Computed values

monoclinic ordered Hf$_{0.5}$Zr$_{0.5}$I$_{2}$ [P2$_{1}$/m, No. 11]
functional: r2SCAN+rVV10
formation energy from the elements: -0.95 eV per atom

hexagonal HoInO$_{3}$ [P6$_{3}$cm, No. 185]
functional: Boltzmann equation in r2SCAN
ratio of coherence conductivity κ$_{c}$ to total lattice thermal conductivity κ$_{L}$ at 300 K (BTE with the r2SCAN functional): 5 %
direction-averaged lattice contribution to the thermal conductivity at 300 K from Boltzmann transport theory at the r2SCAN level: 11.14 W/m·K
κ$_{L}$,max/κ$_{L}$,min (r2SCAN, 300 K): 1.1
minimum over directions of the r2SCAN lattice thermal conductivity (LTC) at 300 K: 10.66 W/m·K
mean relative phonon linewidth at 300 K (r2SCAN): 1.8 %

monoclinic Ca$_{4}$BiO(BO$_{3}$)$_{3}$ [Cm, No. 8]
functional: r2SCAN
mass per unit volume: 4.06 g/cm3
E$_{hull}$ (compound itself excluded from the hull): 12 meV/atom
crystal binding energy relative to isolated atoms: 6.06 eV per atom

rhombohedral MoTeO$_{6}$ [R$\bar{3}$, No. 148]
functional: HSE06
theoretical band gap E$_{g}$: 2.92 eV

rhombohedral Rb$_{2}$UTiO$_{6}$ [R3m, No. 160]
functional: r2SCAN
formation energy from the elements: -2.92 eV per atom

alpha-gallium germanium telluride
functional: rev-vdW-DF2
V/N: 28.3 A^3/atom

tetragonal RbBr$_{3}$ (rubidium tribromide) [P4/mmm, No. 123]
functional: r2SCAN
ε$_{∞}$: 4.71

rhombohedral RaNbO$_{3}$ [R$\bar{3}$m, No. 166]
functional: r2SCAN
mass per unit volume: 7.93 g/cm3
crystal binding energy relative to isolated atoms: 6.23 eV per atom
total DOS at the Fermi energy: 0.157 per eV per atom

rhombohedral Zr$_{3}$O [R$\bar{3}$c, No. 167]
functional: phonons alone in r2SCAN, at 300 K
r2SCAN electron mean free path at 300 K: 6.2 nm

monoclinic Hg$_{2}$SO$_{4}$ (mercurous sulphate) [P2/c, No. 13]
functional: r2SCAN+rVV10
maximum zone-center phonon frequency without the nonanalytic correction: 1184 cm^-1
phonon frequency ω of the strongest Raman-active mode with 120 < ω < 400 cm⁻¹: 148 cm^-1
scattering efficiency S of the strongest band at Raman shifts from 120 to 400 cm⁻¹: 324.0 10⁻⁹ per cm and steradian
Raman efficiency summed over all non-longitudinal modes between 120 and 400 cm⁻¹: 692.9 10⁻⁹ per cm and steradian
integrated intensity of the strongest Raman peak between 120 and 400 cm⁻¹ relative to the whole spectrum: 27 %

monoclinic ThOBr$_{2}$ [P2$_{1}$/m, No. 11]
functional: r2SCAN
theoretical band gap E$_{g}$: 4.20 eV

orthorhombic ZrB$_{2}$O$_{4}$F$_{2}$ [Fmm2, No. 42]
functional: HSE06, of the electrons alone, at long wavelengths
birefringence Δn: 0.247
index of refraction: 1.623

CdIn2Cl6 [P312]
functional: r2SCAN+rVV10
formation energy from the elements: -1.33 eV per atom

TaPt2Cu [I4/mmm], element: Ta
functional: PBE
principal EFG component V$_{zz}$ at Ta: -3.45 10²¹ V/m²
η$_{Q}$(Ta): 0.00
¹⁸¹Ta quadrupolar coupling constant C$_{Q}$: 264.44 MHz
highest nuclear quadrupole resonance (NQR) frequency of ¹⁸¹Ta: 56.66 MHz

monoclinic HfNbS$_{4}$ [P2/m, No. 10]
functional: r2SCAN
mass per unit volume: 5.08 g/cm3
E$_{hull}$ (compound itself excluded from the hull): 66 meV/atom
crystal binding energy relative to isolated atoms: 5.54 eV per atom
total DOS at the Fermi energy: 0.40 per eV per atom

Zn2GeSiAs4 [P2221]
functional: r2SCAN+rVV10
max(⟨m$_{e}$*⟩, ⟨m$_{h}$*⟩): 0.33 mₑ

orthorhombic LiB$_{6}$C [Amm2, No. 38]
functional: r2SCAN
ε$_{s}$: 8.4

tetragonal Pb$_{2}$Th$_{5}$O$_{12}$ [I4/mmm, No. 139]
functional: r2SCAN+rVV10
ε$_{s}$: 18.5

BaN2 [Pnma]
functional: r2SCAN+D3
magnetization M: 0.00 μ_B/atom

hexagonal Ti$_{2}$AlB$_{2}$ [P$\bar{6}$m2, No. 187]
functional: r2SCAN
mass per unit volume: 3.99 g/cm3
E$_{hull}$ (compound itself excluded from the hull): 17 meV/atom
crystal binding energy relative to isolated atoms: 5.90 eV per atom
total DOS at the Fermi energy: 0.30 per eV per atom

CsKAu2S2 [Amm2]
functional: G0W0 with spin-orbit coupling
theoretical band gap E$_{g}$: 3.27 eV

monoclinic CrP$_{4}$ (chromium tetraphosphide) [C2/c, No. 15]
functional: r2SCAN
magnetization M: 0.00 μ_B/atom

rhombohedral Li$_{3}$Th(CN$_{2}$)$_{3}$(N$_{3}$) [R$\bar{3}$m, No. 166]
functional: HSE06
theoretical band gap E$_{g}$: 4.84 eV

rhombohedral BaMg$_{2}$CoH$_{8}$ [R$\bar{3}$m, No. 166]
functional: r2SCAN+rVV10
V/N: 9.9 A^3/atom

CrSI [Pmmn]
functional: r2SCAN+rVV10
formation energy from the elements: -0.86 eV per atom

tetragonal Rb$_{2}$TeI$_{2}$Cl$_{4}$ [I4/mmm, No. 139]
functional: HSE06
theoretical lowest direct bandgap: 2.66 eV

trigonal K$_{2}$PoF$_{6}$ [P$\bar{3}$1m, No. 162]
functional: r2SCAN
magnetization M: 0.00 μ_B/atom

trigonal Li$_{3}$Pd$_{2}$Pt [P$\bar{3}$m1, No. 164]
functional: phonons alone in r2SCAN, at 300 K
r2SCAN electron mean free path at 300 K: 31.9 nm

monoclinic ZrBr$_{4}$ (zirconium tetrabromide) [P2/c, No. 13]
functional: derived from perturbation theory for the dielectric response (r2SCAN)
highest principal index of refraction: 2.04
max. principal BEC of Zr: 5.01 e

K2Li2ZrTe4 [C2/m]
functional: HSE06
theoretical band gap E$_{g}$: 0.90 eV

tetragonal Ca$_{2}$BiH$_{2}$ [I4/mmm, No. 139]
functional: r2SCAN
mass per unit volume: 4.93 g/cm3
crystal binding energy relative to isolated atoms: 3.05 eV per atom
total DOS at the Fermi energy: 0.122 per eV per atom

monoclinic GaSbO$_{4}$ (gallium antimonate) [P2/c, No. 13]
functional: a calculation of effective masses (r2SCAN on HSE06's structure, without spin-orbit coupling)
m$_{h}$* along the lightest direction: 1.76 mₑ
highest hole effective mass in any crystal direction: 12.16 mₑ
VB1–VB2 splitting at the VBM: 0.39 eV
closest approach in energy of the next band to the lowest conduction band in the vicinity of the CBM: 3.73 eV
smallest energy separation to the next band among states near the valence band maximum: 0.10 eV